Relaxed structures from a DFT study of these cases:
- the reaction Hf(HCOO)3* + F* + HCOOH(g) → Hf(HCOO)4* + HF(g) at the added Hf atom (originally bonded to 6 F) on HfF4(100) with one added HfF4 unit
- the reaction Hf(HCOO)4* → Hf(HCOO)4(g) at the added Hf atom (originally bonded to 6 F) on HfF4(100) with one added HfF4 unit
- the reaction Hf* + 4 F* → HfF4(g) at the added Hf atom (originally bonded to 6 F) on HfF4(100) with one added HfF4 unit
- the reaction Hf* + 4 F* + 4 HCOOH(g) → Hf(HCOO)4(g) + 4 HF(g) at the added Hf atom (originally bonded to 6 F) on HfF4(100) with one added HfF4 unit
- the etch reaction HfF4(s) + 4 HCOOH(g) → Hf(HCOO)4(g) + 4 HF(g) of bulk HfF4 (C2/c)
- the added Hf atom (originally bonded to 6 F) carrying 3 HCOO (the surface has 3 F fewer) on HfF4(100) with one added HfF4 unit
- the added Hf atom (originally bonded to 6 F) carrying 4 HCOO (the surface has 4 F fewer) on HfF4(100) with one added HfF4 unit

They can include metastable forms and reference structures, such as a clean host or a free molecule. Learned potentials proposed many of the starting structures, and made any amorphous part.

A slab (C4F128H4Hf33O8), relaxed in r2SCAN+rVV10 with the first 54 atoms held:
177
Lattice="12.5099 0 0 -3.1301 12.1119 0 0 0 35" pbc="T T F"
F 6.862 3.337 6
F -0.847 4.198 6.009
F -0.958 9.393 6
F 3.844 10.254 6.009
F 12.185 1.041 6.611
F 3.534 3.062 6.595
F 4.365 7.097 6.611
F 8.224 9.118 6.595
F 9.27 5.714 6.898
F 1.45 11.769 6.898
F 7.005 0.626 7.086
F -0.815 6.682 7.086
F 9.272 3.13 7.294
F 1.452 9.186 7.294
Hf 7.364 2.529 7.61
Hf 10.753 4.718 7.566
Hf -0.456 8.585 7.61
Hf 2.933 10.774 7.566
F 1.586 2.205 8.095
F 6.276 8.261 8.095
F 4.196 5.037 8.199
F 8.885 11.093 8.199
F 5.468 2.561 8.308
F 10.158 8.617 8.308
F 11.482 2.902 8.389
F 3.661 8.958 8.389
Hf -0.117 1.059 8.47
Hf 3.429 3.119 8.461
Hf 4.573 7.115 8.47
Hf 8.118 9.175 8.461
F 7.421 4.031 8.985
F -0.319 5.206 9.028
F -0.399 10.087 8.985
F 4.371 11.262 9.028
F 1.973 4.347 9.243
F 6.662 10.404 9.243
F 10.512 0.708 9.254
F 3.602 1.217 9.28
F 8.157 1.512 9.276
F 6.129 6.044 9.302
F 2.691 6.764 9.254
F 8.292 7.274 9.28
F 0.337 7.568 9.277
F -1.691 12.1 9.302
F 9.638 5.04 9.384
F 1.818 11.096 9.384
F 0.243 1.979 10.409
F 4.248 3.604 10.396
Hf 7.881 5.522 10.368
Hf 1.084 5.927 10.354
F 4.932 8.034 10.409
F 8.938 9.661 10.396
Hf 0.06 11.578 10.368
Hf 5.774 11.983 10.354
F 7.159 0.308 11.414
F 6.284 4.611 11.411
F 2.78 5.398 11.416
F -0.669 6.376 11.413
F 0.883 9.948 11.409
F -1.529 10.655 11.418
F 7.462 11.453 11.424
F 4.674 0.375 11.501
F 2.29 0.924 11.524
F 9.445 1.504 11.528
F 8.652 3.905 11.459
F 0.611 4.205 11.459
F 9.344 6.452 11.507
F 6.974 6.986 11.512
F 1.615 7.561 11.516
F 5.299 10.258 11.455
F -0.006 0.392 12.338
Hf 0.915 2.269 12.329
Hf 4.387 4.428 12.307
Hf 5.603 8.332 12.339
Hf 9.069 10.485 12.319
F 2.786 3.081 12.377
F 4.69 6.449 12.358
F 7.473 9.14 12.372
F 5.197 2.582 12.704
F 11.426 2.575 12.709
F 3.601 8.633 12.716
F 9.862 8.628 12.723
Hf 5.968 0.715 13.118
F 7.558 2.064 13.095
Hf 9.432 2.861 13.125
F 10.311 4.755 13.056
Hf 10.641 6.774 13.112
F -0.255 8.118 13.133
Hf 1.608 8.94 13.114
F 2.544 10.817 13.1
F 0.242 10.363 13.781
F 4.008 0.648 13.926
F 0.89 3.608 13.939
F 5.695 4.753 13.923
F -0.243 5.744 13.904
F -2.152 10.824 13.923
F 4.504 11.863 13.948
F 1.577 1.219 14.041
F 8.074 4.164 14.021
F 3.18 4.904 13.978
F 8.719 6.563 14.012
F 1.929 7.007 13.968
F 6.325 7.274 14.021
F 5.576 9.668 13.955
F 7.84 10.937 14.006
F 9.741 0.996 14.078
F 10.205 3.221 15.033
Hf 1.403 5.292 15.021
F -1.737 7.521 15.03
Hf -0.621 11.745 15.028
F 6.112 1.443 15.07
Hf 7.151 5.674 15.087
F 2.253 9.219 15.064
Hf 6.111 11.312 15.127
F 1.275 11.328 15.863
F 2.354 3.669 15.996
F 0.457 6.863 16.018
F -0.858 9.867 15.989
F 5.337 6.069 16.094
F 4.37 10.526 16.133
F 8.346 0.747 16.244
F 6.678 3.908 16.208
F -0.121 4.405 16.213
F 8.841 5.127 16.202
F 6.845 9.677 16.157
F -2.338 11.947 16.185
F 2.88 1.132 16.403
F 7.505 7.192 16.431
F 2.702 6.059 16.458
F 7.543 12.037 16.477
Hf 6.899 2.006 16.993
Hf 10.467 4.065 16.97
Hf -0.945 8.025 16.993
F 9.558 8.446 17.033
Hf 2.511 10.227 17.036
F 4.87 2.373 17.129
F 3.629 8.374 17.129
F 11.35 2.186 17.162
F 10.76 6.117 17.169
F 8.763 2.904 17.303
F 1.047 8.842 17.282
F 6.179 0.099 17.448
Hf 2.949 2.815 17.739
Hf 4.182 6.55 17.767
Hf 12.198 0.387 17.875
Hf 7.612 8.699 17.907
F 1.116 1.905 17.984
F 4.288 4.547 18.036
F 8.647 10.492 18.135
F 0.808 11.087 18.26
F 5.94 7.267 18.357
F -1.221 9.372 18.513
F 1.927 4.185 18.621
O -0.1 7.048 18.699
F 10.591 4.106 18.847
F 6.265 9.756 18.762
F 6.822 2.207 18.871
F -1.75 11.764 18.881
O 3.096 10.047 18.994
F 3.297 6.774 19.425
F 8.4 7.81 19.379
F 11.31 0.741 19.496
O 3.492 1.888 19.465
C 0.449 7.436 19.758
Hf -0.267 10.566 19.939
C 2.904 10.611 20.121
O 0.571 8.624 20.158
H 0.872 6.654 20.398
C 3.076 1.547 20.616
O 1.807 10.91 20.618
H 3.811 10.83 20.698
O 2.809 0.385 20.941
O -2.125 10.064 20.935
H 2.963 2.339 21.366
C -1.562 9.955 22.072
O -0.326 10.144 22.16
H -2.163 9.698 22.953

A slab (C4F128H4Hf33O8), relaxed in r2SCAN+rVV10 with the first 54 atoms held:
177
Lattice="12.5099 0 0 -3.1301 12.1119 0 0 0 35" pbc="T T F"
F 6.862 3.337 6
F -0.847 4.198 6.009
F -0.958 9.393 6
F 3.844 10.254 6.009
F 12.185 1.041 6.611
F 3.534 3.062 6.595
F 4.365 7.097 6.611
F 8.224 9.118 6.595
F 9.27 5.714 6.898
F 1.45 11.769 6.898
F 7.005 0.626 7.086
F -0.815 6.682 7.086
F 9.272 3.13 7.294
F 1.452 9.186 7.294
Hf 7.364 2.529 7.61
Hf 10.753 4.718 7.566
Hf -0.456 8.585 7.61
Hf 2.933 10.774 7.566
F 1.586 2.205 8.095
F 6.276 8.261 8.095
F 4.196 5.037 8.199
F 8.885 11.093 8.199
F 5.468 2.561 8.308
F 10.158 8.617 8.308
F 11.482 2.902 8.389
F 3.661 8.958 8.389
Hf -0.117 1.059 8.47
Hf 3.429 3.119 8.461
Hf 4.573 7.115 8.47
Hf 8.118 9.175 8.461
F 7.421 4.031 8.985
F -0.319 5.206 9.028
F -0.399 10.087 8.985
F 4.371 11.262 9.028
F 1.973 4.347 9.243
F 6.662 10.404 9.243
F 10.512 0.708 9.254
F 3.602 1.217 9.28
F 8.157 1.512 9.276
F 6.129 6.044 9.302
F 2.691 6.764 9.254
F 8.292 7.274 9.28
F 0.337 7.568 9.277
F -1.691 12.1 9.302
F 9.638 5.04 9.384
F 1.818 11.096 9.384
F 0.243 1.979 10.409
F 4.248 3.604 10.396
Hf 7.881 5.522 10.368
Hf 1.084 5.927 10.354
F 4.932 8.034 10.409
F 8.938 9.661 10.396
Hf 0.06 11.578 10.368
Hf 5.774 11.983 10.354
F 7.167 0.307 11.429
F 6.283 4.597 11.412
F 2.769 5.397 11.434
F -0.647 6.385 11.445
F 0.863 9.925 11.391
F 5.294 10.254 11.438
F -1.517 10.647 11.422
F 7.462 11.449 11.406
F 4.665 0.377 11.51
F 2.289 0.925 11.517
F 9.444 1.517 11.517
F 8.662 3.914 11.457
F 0.603 4.203 11.463
F 9.353 6.445 11.524
F 6.975 6.973 11.515
F 1.628 7.564 11.508
F -0.005 0.39 12.308
Hf 0.91 2.273 12.341
Hf 4.383 4.424 12.321
F 4.692 6.438 12.348
Hf 5.611 8.324 12.329
F 7.483 9.128 12.35
Hf 9.076 10.482 12.296
F 2.78 3.081 12.367
F 5.17 2.568 12.724
F 11.425 2.573 12.748
F 3.612 8.602 12.724
F 9.873 8.634 12.757
F 2.57 10.793 13.01
Hf 5.97 0.715 13.12
F 7.548 2.073 13.091
Hf 9.416 2.885 13.123
F 10.333 4.759 13.08
Hf 1.613 8.922 13.071
Hf 10.644 6.771 13.161
F -0.257 8.122 13.176
F 0.286 10.348 13.797
F 5.687 4.763 13.924
F 5.586 9.71 13.889
F -2.168 10.847 13.929
F 7.856 10.973 13.922
F 4.09 0.534 14
F 9.707 0.989 14.015
F 1.599 1.175 14.009
F 0.921 3.595 13.979
F 8.059 4.204 14.008
F 3.17 4.858 14.028
F -0.209 5.764 13.958
F 8.695 6.587 14.014
F 1.924 7.034 14.026
F 6.301 7.295 14.03
F 4.429 11.866 14.038
F 10.115 3.229 15.048
F 2.336 9.288 15.009
Hf -0.633 11.695 15.035
F 6.104 1.539 15.075
Hf 1.431 5.281 15.112
Hf 7.128 5.7 15.121
F -1.77 7.424 15.114
Hf 6.156 11.319 15.066
F -0.977 9.73 15.821
F 7.036 9.694 15.981
F 2.979 1.287 16.139
F 5.329 6.057 16.094
F 4.568 10.412 16.13
F 8.414 0.756 16.237
F 2.185 3.631 16.244
F 6.696 3.887 16.2
F -0.189 4.441 16.197
F 8.85 5.199 16.216
F 0.473 6.87 16.162
F 1.041 11.174 16.174
F 7.633 12.087 16.284
F 2.789 6.049 16.442
F -2.18 11.974 16.37
F 7.501 7.225 16.468
Hf 2.687 10.087 16.894
Hf 6.952 1.981 16.983
F 11.291 2.24 17.025
Hf 10.436 4.13 16.977
F 6.176 0.016 17.135
Hf -0.945 8.101 17.059
F 3.598 8.309 17.199
F 10.824 6.142 17.318
F 9.589 8.406 17.312
F 1.037 8.944 17.311
F 4.932 2.426 17.408
F 8.737 2.96 17.357
Hf 12.015 0.487 17.85
Hf 2.951 2.461 17.821
Hf 4.287 6.325 17.922
Hf 7.491 8.833 17.882
F 0.985 2.017 17.967
F 8.658 10.578 18.013
F 3.366 4.409 18.228
F 5.79 7.699 18.258
F -1.053 9.967 18.274
F 6.216 10.172 18.423
F 3.265 0.454 18.46
F 5.676 5.21 18.627
F 10.69 4.037 18.84
F 6.971 1.76 18.86
O 2.766 10.304 18.91
O -0.357 7.499 18.971
F 10.762 0.782 19.208
F -2.235 12.034 19.25
F 3.243 6.844 19.432
F 8.145 8.273 19.572
O 2.791 2.597 19.889
Hf -0.487 11.065 19.896
C 0.287 7.949 19.962
C 2.672 11.004 19.963
O 0.432 9.151 20.274
O 1.597 11.431 20.419
H 3.601 11.229 20.496
H 0.764 7.203 20.605
C 2.698 1.953 20.98
O 2.662 0.72 21.115
O -1.722 10.356 21.241
C 9.633 10.687 21.837
H 2.649 2.563 21.889
O 9.265 11.809 22.039
H 9.063 9.789 22.122

A slab (C4F128H4Hf33O8), relaxed in r2SCAN+rVV10 with the first 54 atoms held:
177
Lattice="12.5099 0 0 -3.1301 12.1119 0 0 0 35" pbc="T T F"
F 6.862 3.337 6
F -0.847 4.198 6.009
F -0.958 9.393 6
F 3.844 10.254 6.009
F 12.185 1.041 6.611
F 3.534 3.062 6.595
F 4.365 7.097 6.611
F 8.224 9.118 6.595
F 9.27 5.714 6.898
F 1.45 11.769 6.898
F 7.005 0.626 7.086
F -0.815 6.682 7.086
F 9.272 3.13 7.294
F 1.452 9.186 7.294
Hf 7.364 2.529 7.61
Hf 10.753 4.718 7.566
Hf -0.456 8.585 7.61
Hf 2.933 10.774 7.566
F 1.586 2.205 8.095
F 6.276 8.261 8.095
F 4.196 5.037 8.199
F 8.885 11.093 8.199
F 5.468 2.561 8.308
F 10.158 8.617 8.308
F 11.482 2.902 8.389
F 3.661 8.958 8.389
Hf -0.117 1.059 8.47
Hf 3.429 3.119 8.461
Hf 4.573 7.115 8.47
Hf 8.118 9.175 8.461
F 7.421 4.031 8.985
F -0.319 5.206 9.028
F -0.399 10.087 8.985
F 4.371 11.262 9.028
F 1.973 4.347 9.243
F 6.662 10.404 9.243
F 10.512 0.708 9.254
F 3.602 1.217 9.28
F 8.157 1.512 9.276
F 6.129 6.044 9.302
F 2.691 6.764 9.254
F 8.292 7.274 9.28
F 0.337 7.568 9.277
F -1.691 12.1 9.302
F 9.638 5.04 9.384
F 1.818 11.096 9.384
F 0.243 1.979 10.409
F 4.248 3.604 10.396
Hf 7.881 5.522 10.368
Hf 1.084 5.927 10.354
F 4.932 8.034 10.409
F 8.938 9.661 10.396
Hf 0.06 11.578 10.368
Hf 5.774 11.983 10.354
F 7.148 0.336 11.395
F 8.647 3.9 11.433
F 6.274 4.601 11.412
F 2.771 5.393 11.429
F -0.647 6.382 11.447
F 0.908 9.934 11.398
F -1.51 10.642 11.422
F 7.457 11.448 11.414
F 4.672 0.362 11.504
F 2.289 0.922 11.525
F 9.444 1.52 11.506
F 0.611 4.203 11.475
F 9.344 6.457 11.521
F 6.959 6.956 11.521
F 1.621 7.559 11.524
F 5.281 10.262 11.454
F -0.005 0.381 12.311
Hf 0.912 2.266 12.338
Hf 4.38 4.425 12.318
Hf 5.601 8.327 12.326
F 7.475 9.112 12.306
Hf 9.078 10.474 12.299
F 2.781 3.077 12.377
F 4.671 6.447 12.365
F 5.19 2.58 12.712
F 11.438 2.584 12.73
F 3.599 8.625 12.744
F 9.875 8.628 12.741
F 10.338 4.763 13.006
Hf 5.965 0.716 13.11
F 7.55 2.096 13.113
Hf 9.426 2.887 13.097
Hf 1.6 8.929 13.111
F 2.555 10.809 13.143
Hf 10.654 6.772 13.153
F -0.254 8.115 13.175
F 0.24 10.392 13.726
F 4.558 11.878 13.834
F 4.013 0.642 13.923
F 5.685 4.768 13.922
F 5.61 9.648 13.929
F -2.181 10.83 13.95
F 7.828 10.884 13.918
F 9.777 1.025 13.993
F 1.542 1.187 14.041
F 0.931 3.584 14.001
F 8.07 4.241 13.961
F 3.181 4.842 14.045
F -0.257 5.734 14.011
F 8.736 6.595 14.026
F 1.899 6.969 14.002
F 6.321 7.273 14.013
F 10.119 3.313 15.009
Hf 6.131 11.342 15.027
Hf -0.627 11.738 15.03
F 6.133 1.375 15.076
Hf 1.426 5.248 15.112
Hf 7.149 5.694 15.075
F -1.736 7.507 15.093
F 2.21 9.173 15.086
F -0.768 9.767 15.863
F 1.272 11.28 15.88
F 4.397 10.523 15.961
F 6.688 3.867 16.145
F 5.391 6.042 16.125
F 7.732 12.078 16.09
F 8.449 0.79 16.166
F -0.149 4.424 16.242
F 8.807 5.227 16.245
F 0.474 6.869 16.17
F 6.817 9.791 16.223
F 2.912 1.181 16.274
F 2.323 3.722 16.327
F 2.743 6.121 16.449
F 7.525 7.307 16.377
F -2.232 11.828 16.375
Hf 2.635 10.176 16.949
Hf 6.938 1.982 16.985
F 11.22 2.268 16.966
Hf 10.427 4.149 16.956
Hf -0.899 8.118 17.043
F 3.764 8.337 16.987
F 4.899 2.29 17.213
F 10.818 6.168 17.24
F 9.646 8.53 17.169
F 8.732 2.984 17.309
F 6.402 0.023 17.363
F 1.111 8.849 17.441
F 0.923 1.921 17.72
Hf 11.927 0.501 17.758
Hf 4.219 6.513 17.783
Hf 7.609 8.741 17.911
Hf 2.932 2.515 17.967
F 4.167 4.559 18.092
F 8.618 10.563 18.093
F -1.025 10.049 18.313
F 1.316 11.183 18.262
F 6.002 7.223 18.367
F 10.225 0.601 18.607
F 2.602 0.568 18.768
F 10.633 4.083 18.831
F 6.912 2.097 18.877
F 6.277 9.706 18.862
O 3.379 9.863 18.894
F 1.966 3.679 19.126
O -0.697 7.591 19.053
F 3.29 6.938 19.385
F 8.453 7.941 19.421
O 0.111 0.409 19.728
O 4.163 2.345 19.724
Hf 0.052 10.927 19.793
C 2.96 9.754 20.069
C -0.846 7.958 20.252
O 1.761 9.858 20.445
C 4.602 1.562 20.589
O -0.68 9.114 20.702
C 0.602 0.192 20.85
O 4.293 0.344 20.756
H 3.709 9.535 20.837
H -1.137 7.179 20.965
O -1.489 11.624 21.06
H 5.333 1.97 21.297
H 0.101 0.619 21.726

A slab (C4F128H4Hf33O8), relaxed in r2SCAN+rVV10 with the first 54 atoms held:
177
Lattice="12.5099 0 0 -3.1301 12.1119 0 0 0 35" pbc="T T F"
F 6.862 3.337 6
F -0.847 4.198 6.009
F -0.958 9.393 6
F 3.844 10.254 6.009
F 12.185 1.041 6.611
F 3.534 3.062 6.595
F 4.365 7.097 6.611
F 8.224 9.118 6.595
F 9.27 5.714 6.898
F 1.45 11.769 6.898
F 7.005 0.626 7.086
F -0.815 6.682 7.086
F 9.272 3.13 7.294
F 1.452 9.186 7.294
Hf 7.364 2.529 7.61
Hf 10.753 4.718 7.566
Hf -0.456 8.585 7.61
Hf 2.933 10.774 7.566
F 1.586 2.205 8.095
F 6.276 8.261 8.095
F 4.196 5.037 8.199
F 8.885 11.093 8.199
F 5.468 2.561 8.308
F 10.158 8.617 8.308
F 11.482 2.902 8.389
F 3.661 8.958 8.389
Hf -0.117 1.059 8.47
Hf 3.429 3.119 8.461
Hf 4.573 7.115 8.47
Hf 8.118 9.175 8.461
F 7.421 4.031 8.985
F -0.319 5.206 9.028
F -0.399 10.087 8.985
F 4.371 11.262 9.028
F 1.973 4.347 9.243
F 6.662 10.404 9.243
F 10.512 0.708 9.254
F 3.602 1.217 9.28
F 8.157 1.512 9.276
F 6.129 6.044 9.302
F 2.691 6.764 9.254
F 8.292 7.274 9.28
F 0.337 7.568 9.277
F -1.691 12.1 9.302
F 9.638 5.04 9.384
F 1.818 11.096 9.384
F 0.243 1.979 10.409
F 4.248 3.604 10.396
Hf 7.881 5.522 10.368
Hf 1.084 5.927 10.354
F 4.932 8.034 10.409
F 8.938 9.661 10.396
Hf 0.06 11.578 10.368
Hf 5.774 11.983 10.354
F 7.147 0.315 11.395
F 6.278 4.605 11.405
F 2.781 5.403 11.418
F -0.672 6.389 11.397
F 0.867 9.961 11.443
F -1.531 10.654 11.432
F 7.459 11.448 11.427
F 4.665 0.383 11.508
F 2.287 0.923 11.517
F 9.444 1.505 11.524
F 8.644 3.914 11.461
F 0.602 4.214 11.465
F 9.354 6.466 11.488
F 6.97 6.976 11.509
F 1.6 7.562 11.529
F 5.291 10.261 11.458
F -0.01 0.384 12.333
Hf 0.913 2.266 12.324
Hf 4.39 4.43 12.308
Hf 5.599 8.333 12.335
F 7.471 9.133 12.35
Hf 9.069 10.48 12.328
F 2.777 3.087 12.354
F 4.685 6.453 12.368
F 5.169 2.581 12.729
F 11.43 2.569 12.713
F 3.593 8.635 12.724
F 9.865 8.626 12.751
F 10.328 4.748 13.012
Hf 5.967 0.722 13.11
F 7.545 2.09 13.066
Hf 9.432 2.864 13.124
Hf 10.657 6.755 13.086
Hf 1.601 8.942 13.137
F 2.538 10.821 13.108
F -0.265 8.118 13.158
F 5.723 4.766 13.91
F -0.222 5.734 13.901
F 0.231 10.344 13.88
F 4.527 11.883 13.879
F 4.043 0.597 13.98
F 1.578 1.204 14.015
F 0.913 3.579 13.955
F 8.094 4.164 14.049
F 3.196 4.875 13.99
F 8.734 6.553 13.971
F 1.922 7.01 13.999
F 6.358 7.284 13.995
F 5.576 9.652 13.958
F -2.178 10.835 13.969
F 7.813 10.909 13.998
F 9.736 1.016 14.073
F 10.202 3.268 15.016
Hf 1.435 5.242 15.049
F -1.753 7.46 15.047
F 6.136 1.458 15.063
Hf 7.176 5.697 15.078
F 2.22 9.262 15.076
Hf 6.081 11.32 15.103
Hf -0.646 11.787 15.08
F 5.385 6.14 16.044
F 4.303 10.576 16.025
F 2.35 3.7 16.129
F 0.44 6.796 16.06
F -0.934 9.886 16.09
F 1.124 11.297 16.098
F 8.345 0.752 16.248
F 6.708 3.957 16.229
F -0.147 4.413 16.185
F 8.933 5.235 16.209
F 2.85 1.257 16.299
F 6.715 9.713 16.268
F -2.32 11.97 16.309
F 2.716 6.13 16.404
F 7.558 7.248 16.381
F 7.552 12.038 16.354
Hf -0.933 8.03 16.902
Hf 6.892 2.021 16.992
F 11.35 2.226 17.008
Hf 10.476 4.091 16.97
F 3.649 8.369 16.993
F 9.601 8.5 17.021
Hf 2.549 10.184 17.063
F 4.885 2.376 17.183
F 8.761 2.947 17.262
F 1.057 8.742 17.272
F 6.16 0.109 17.419
F 10.918 6.138 17.409
Hf 4.204 6.573 17.715
F 4.254 4.607 17.839
Hf 12.029 0.469 17.877
Hf 2.955 2.748 17.926
Hf 7.654 8.717 17.906
F 1.04 1.881 18.016
F 8.701 10.518 18.035
F 5.967 7.352 18.295
F 1.838 4.153 18.618
F 1.204 10.727 18.615
F 3.255 0.875 18.812
F 10.628 3.997 18.844
O 3.696 10.079 18.787
F 6.867 2.191 18.879
O -0.989 8.47 18.856
F 6.502 9.748 19.024
F 10.585 0.773 19.068
F 8.521 7.783 19.321
F 3.347 6.842 19.373
O -2.471 12.057 19.56
O 3.905 3.138 19.81
C 3.827 10.795 19.831
C -1.152 8.966 20.016
H 4.828 10.796 20.275
O -0.677 10.042 20.386
O 2.936 11.474 20.373
Hf 0.774 11.681 20.4
C 0.94 0.483 20.669
H -1.76 8.377 20.711
C 4.523 2.636 20.774
O 4.595 1.419 21.077
O 2.071 0.451 21.193
H 0.139 1.005 21.21
H 5.051 3.331 21.438
F 1.056 10.92 22.111

A slab (C4F128H4Hf33O8), relaxed in r2SCAN+rVV10 with the first 54 atoms held:
177
Lattice="12.5099 0 0 -3.1301 12.1119 0 0 0 35" pbc="T T F"
F 6.862 3.337 6
F -0.847 4.198 6.009
F -0.958 9.393 6
F 3.844 10.254 6.009
F 12.185 1.041 6.611
F 3.534 3.062 6.595
F 4.365 7.097 6.611
F 8.224 9.118 6.595
F 9.27 5.714 6.898
F 1.45 11.769 6.898
F 7.005 0.626 7.086
F -0.815 6.682 7.086
F 9.272 3.13 7.294
F 1.452 9.186 7.294
Hf 7.364 2.529 7.61
Hf 10.753 4.718 7.566
Hf -0.456 8.585 7.61
Hf 2.933 10.774 7.566
F 1.586 2.205 8.095
F 6.276 8.261 8.095
F 4.196 5.037 8.199
F 8.885 11.093 8.199
F 5.468 2.561 8.308
F 10.158 8.617 8.308
F 11.482 2.902 8.389
F 3.661 8.958 8.389
Hf -0.117 1.059 8.47
Hf 3.429 3.119 8.461
Hf 4.573 7.115 8.47
Hf 8.118 9.175 8.461
F 7.421 4.031 8.985
F -0.319 5.206 9.028
F -0.399 10.087 8.985
F 4.371 11.262 9.028
F 1.973 4.347 9.243
F 6.662 10.404 9.243
F 10.512 0.708 9.254
F 3.602 1.217 9.28
F 8.157 1.512 9.276
F 6.129 6.044 9.302
F 2.691 6.764 9.254
F 8.292 7.274 9.28
F 0.337 7.568 9.277
F -1.691 12.1 9.302
F 9.638 5.04 9.384
F 1.818 11.096 9.384
F 0.243 1.979 10.409
F 4.248 3.604 10.396
Hf 7.881 5.522 10.368
Hf 1.084 5.927 10.354
F 4.932 8.034 10.409
F 8.938 9.661 10.396
Hf 0.06 11.578 10.368
Hf 5.774 11.983 10.354
F 7.134 0.326 11.372
F 0.595 4.206 11.447
F 6.284 4.602 11.417
F 2.768 5.396 11.422
F -0.655 6.381 11.432
F 0.868 9.964 11.441
F -1.533 10.649 11.416
F 7.466 11.455 11.427
F 4.658 0.38 11.518
F 2.281 0.913 11.522
F 9.429 1.501 11.534
F 8.65 3.912 11.455
F 9.36 6.466 11.49
F 6.977 6.977 11.513
F 1.615 7.573 11.511
F 5.293 10.264 11.464
Hf 0.91 2.272 12.327
F 2.775 3.08 12.343
Hf 4.388 4.426 12.312
F 4.679 6.445 12.334
Hf 5.604 8.324 12.336
Hf 9.072 10.483 12.318
F -0.005 0.389 12.359
F 7.476 9.133 12.352
F 5.166 2.574 12.746
F 11.42 2.566 12.709
F 3.606 8.628 12.744
F 9.864 8.631 12.744
F 10.342 4.749 13.004
Hf 5.985 0.713 13.096
F 7.541 2.104 13.074
Hf 9.429 2.881 13.13
Hf 10.639 6.765 13.107
Hf 1.607 8.931 13.122
F 2.546 10.815 13.116
F -0.264 8.114 13.16
F 4.581 11.873 13.802
F 0.873 3.626 13.917
F 5.688 4.776 13.938
F 0.237 10.33 13.867
F -2.143 10.827 13.928
F 4.054 0.591 13.998
F 1.624 1.233 14.031
F 8.094 4.201 14.033
F 3.179 4.859 13.974
F -0.295 5.772 14.014
F 8.752 6.554 13.99
F 1.905 6.984 13.965
F 6.304 7.245 13.997
F 5.619 9.633 13.966
F 7.839 10.911 14.011
F 9.745 1.039 14.075
F 10.194 3.284 15.045
F 6.163 1.378 15.055
Hf 1.433 5.266 15.052
Hf 7.147 5.703 15.119
F -1.767 7.561 15.085
F 2.18 9.228 15.059
Hf 6.094 11.322 15.082
Hf -0.62 11.756 15.051
F 4.26 10.572 15.914
F 2.27 3.579 16.006
F 0.509 6.835 16.112
F -0.998 9.924 16.113
F 1.146 11.254 16.106
F -2.372 12.02 16.137
F 8.347 0.725 16.244
F 6.718 3.862 16.158
F -0.136 4.407 16.233
F 7.614 7.383 16.204
F 10.681 0.048 16.315
F 8.855 5.223 16.27
F 5.473 6.039 16.27
F 2.864 1.116 16.437
F 2.789 5.96 16.379
F 6.67 9.828 16.367
Hf -0.902 8.044 16.916
Hf 6.893 1.99 16.979
Hf 10.445 4.116 16.997
F 3.501 8.32 16.964
Hf 2.609 10.153 17.049
F 4.874 2.324 17.093
F 11.321 2.254 17.173
F 8.756 2.914 17.304
F 10.905 6.144 17.305
F 9.704 8.532 17.346
F 0.971 8.883 17.272
F 6.2 0.078 17.42
Hf 12.105 0.433 17.771
Hf 2.924 2.79 17.758
F 4.141 4.46 17.893
Hf 4.183 6.543 17.929
F 5.719 7.943 17.947
Hf 7.639 8.644 17.936
F 8.534 10.557 17.93
F 1.093 1.83 18.019
O 4.045 10.105 18.649
F 1.865 4.054 18.736
F 8.207 7.06 18.82
F 1.479 10.713 18.765
F 6.801 2.167 18.873
F 10.572 4.116 18.874
F 2.592 6.978 18.926
O -1.879 11.626 18.869
O -0.695 8.078 18.975
F 11.221 0.667 19.434
O 3.613 1.782 19.435
F 5.055 6.126 19.566
F 7.083 9.407 19.606
C 0.122 7.746 19.879
C 4.189 10.166 19.889
H 0.305 6.683 20.06
C -1.839 11.368 20.087
C 4.492 1.631 20.323
H 5.213 10.177 20.275
O 0.72 8.578 20.599
H 5.063 2.503 20.656
O 3.245 10.194 20.733
O -0.789 10.992 20.682
H -2.746 11.468 20.696
O 4.734 0.529 20.867
Hf 1.222 10.585 20.862
F 1.212 10.474 22.745
